DFT results

| crystal | space group | functional | remark | ΔE_mix vs. Fm3̄m Sr and Fm3̄m La [meV per atom] |
|---|---|---|---|---|
| Sr3La | Pm-3m | PET-OMAD-S (machine-learned potential) | doubtful: the cell and its end members may not have kept one structure | 223.2 |
| SrLa₃ | Pm3̄m | r2SCAN meta-GGA | doubtful: it includes the strain energy of another functional's geometry | 137.6 |